## an O vacancy with added H near the interface of amorphous HfO2 on amorphous In3GaZn2O8, 0.1 Å into the amorphous HfO2 from interface 1
HISS results
remark: one site in one model; a metastable level in HSE06; the glass itself may hold the carrier; the passivant doesn't stay bonded at the defect; includes a wider rearrangement of the stack; the same calculation in HSE06 missed its lab check
thermodynamic charge-state transition energy (+2/+1) measured from the valence band top of amorphous In₃GaZn₂O₈: 2.79 eV

## rock salt Al0.75Sc0.25N with Y on 8.33% of the cation sites, stress-free, one quasi-random Al32Sc12Y4N48 cell
r2SCAN+rVV10 results
remark: not checked against measurements
lattice constant a: 4.259 Å

## the gas-phase dissociative electron attachment e⁻ + RuH2 → RuH⁻ + H
PBE0-D3(BJ)//ωB97X-D3(BJ) results
remark: not checked against measurements
minimum energy thermochemically required for the reaction at 0 K: 1.90 eV

## α-cristobalite SiO₂ (101) with silanol number αOH = 4.9 nm⁻² (single silanols), Al atom (in C4H10AlO4; bonded to 2 O, and to 2 O of the surface) of the adsorbed product of the step O-AlMe(OiPr)* + O3 → O-Al(OiPr)(OOOMe)* (earlier: AlMe2(OiPr) monomer binds at O-H and loses Me as CH4), surface concentration Γ = 0.61 nm⁻²
r2SCAN ΔSCF on r2SCAN+rVV10 geometries results
remark: its lab check passed, but had no case like this; its calibration, in a metal, may not carry over; the product may have lower forms
Al 2p3/2 core ionization energy (relative to the vacuum level of the surface with no adsorbate, calibrated using one experimental peak): 80.28 eV

## short-circuited Ru(0001)/Pca2_1-Hf₀.₅Zr₀.₅O₂(111)/Ru(0001) heterostructure, 6 cation planes thick, ordered alloy, hcp Ru strained to fit the film, abrupt single-domain model, polarization counted from cubic fluorite, with 1/4 O removed for each outermost cation at its top interface
r2SCAN+rVV10 results
remark: not checked against measurements
difference in electron barrier height averaged over both contacts (upward minus downward polarisation): -0.02 eV
energy per unit area for upward polarization relative to downward: 0.10 J/m2
bias VTE on the top electrode for degenerate ±P states (linear approximation): -0.15 V

## substrate-free Hf₀.₅Zr₀.₅O₂ film with a thickness of 6 cation layers, cut parallel to the (010) plane of the polar Pca21 crystal, polar axis along c, alternating Hf and Zr planes, 3 H₂O adsorbed per 27 Å² surface cell on each side
r2SCAN+rVV10 results
remark: this method missed its lab check
surface formation energy (mean of both faces, relative to the crystal and free H2O at 0 K): -0.5 J/m2
ΔE per adsorbed H₂O with respect to the clean film (negative when adsorption is favored): -1.478 eV

## β-Ga2O3 (C2/m) with S on 2.78% of the O sites (1.6×10²¹ cm⁻³), periodic array of neutral dopants, site beside 3 Ga (1 of them tetrahedral), at the undoped r2SCAN lattice, no spin-orbit coupling
HSE06 on r2SCAN geometries results
remark: not checked against measurements; the valence band edge is ill-defined
calculated mean energy of the second-lowest impurity band in the gap (above the valence band edge): 0.54 eV
calculated bottom of the second-lowest impurity band in the gap (above the valence band edge): 0.33 eV
calculated top of the second-lowest impurity band in the gap (above the valence band edge): 0.69 eV
filling of the second-lowest impurity band in the gap: 100 %
share on S of the second-lowest impurity band in the gap: 36 %
share on S's neighbors of the second-lowest impurity band in the gap: 8 %

## decomposition of *CH₂C(C)CHC to *CH₂CCHC and *C on O-modified Ru(0001) (O adatom coverage 9.8 nm⁻²), periodic surface cell of 1.02 square nanometres
harmonic transition-state theory on RPBE//rev-vdW-DF2 results
remark: the layer rearranges into a higher form than its reference, and a lower one may exist; the barrier may be too high, as the path starts above the reactants' lowest state
log10(kf/s⁻¹) at 200 °C: -8.6
log10(kf/s⁻¹) at 300 °C: -4.8
log10(kf/s⁻¹) at 400 °C: -2.1
log10(k_rev/s⁻¹) at 300 °C, per site at unit coverages: 4.7

## gaseous Mo(PMe3), name: (trimethylphosphine)molybdenum
PBE0-D3(BJ)//ωB97X-D3(BJ) results
remark: a ground state's spin is unsure
quintet electronic energy relative to the septet: 0.47 eV

## gas-phase reaction ZrMe4 + H2S → ZrMe3(SH) + CH4
transition-state theory on CCSD(T)//PBE0-D3(BJ) results
remark: not checked against measurements; the barrier from the reactants' complex may be much higher
log10 of the rate per molecule in s⁻¹ at a co-reactant partial pressure of 100 Pa and 200 °C: 0.4
log10 of the rate per molecule in s⁻¹ at a co-reactant partial pressure of 100 Pa and 300 °C: 0.9
log10 of the rate per molecule in s⁻¹ at a co-reactant partial pressure of 100 Pa and 400 °C: 1.3

## Pca2₁ ZrO₂ with 6.25% Ce on the cation sites, on a (001) polar-phase template at 0% epitaxial strain, in its own energetically favored orientation, one Zr₃₀Ce₂O₆₄ quasirandom configuration
DFT-LDA results
remark: not checked against measurements
energy referenced to the polar Pca21 film: 0.0 meV per formula unit

## bare copper (111) substrate, band of the scissor of CH2 bonded to C and S (one mode per cell) at the reacting site after the step EtSH → SEt* + H* (EtSH dissociates at a bond to H), slab model with a cell area of 0.9 nm²
GGA-PBEsol results
remark: not checked against measurements; the product may have lower forms
IR intensity per cell with the field normal to the surface: 0.2 km/mol

## gaseous PBr2, name: phosphorus dibromide
ωB97M-V without VV10//ωB97X-D3(BJ) results
net dipole moment: 0.49 D

## B2 YMg in No. 221, cell and coordinates from the r²SCAN meta-GGA
r2SCAN + SOC + Boltzmann transport with a constant mean free path results
remark: not checked against measurements
orbital MR (B ⊥ I, Bλ = 100 T nm, three-axis average): 0.70 %
orbital MR (B ⊥ I, Bλ = 1000 T nm, three-axis average): 14 %
relative resistivity change from orbital motion in a longitudinal magnetic field, averaged over three axes at Bℓ = 100 T nm: 0.34 %
relative resistivity change from orbital motion in a longitudinal magnetic field, averaged over three axes at Bℓ = 1000 T nm: 7.2 %

## gas-phase oxygen transfer Ru(tmm)(CO)2 + N2O → RuO(tmm)(CO)2 + N2, tmm: trimethylenemethane
ωB97X-D3(BJ) results
q_Hirshfeld(Ru) in the first reactant: 0.34 e
second reactant's reacting N–O bond length: 1.18 Å
N-O Mayer BO (reacting bond, reactant 2): 1.74
q_Hirshfeld(N) at the reaction site in reactant 2: 0.22 e

## amorphous InGaZnO4 of low density (5.24 g/cm³), Zn atom (bonded to 4 O at 1.93 to 2.00 Å), defect-free, quenched sample 2
r2SCAN with semicore states results
remark: such values missed their lab check; a learned potential made the glass
C_Q(⁶⁷Zn): 26.1 MHz